Computed values

Within DFT (r2SCAN), Sb_Ge in Ni7Zr4Ge6 [No. 229] (1 out of 12) is found to have a substitution energy E_sub of 0.58 eV.